We ran r2SCAN meta-GGA on HfW5N6 (P-31m, trigonal) and found that its DOS within ~0.4 eV of EF is 0.409 states/eV per atom.